| formula | space group | functional | remark | highest phonon wavenumber at q = 0 (without LO–TO splitting) [cm⁻¹] |
|---|---|---|---|---|
| tetragonal Li3Te2 (lithium telluride) | P4mm, tetragonal | SevenNet-0 (machine-learned potential) | without LO-TO splitting | 343 |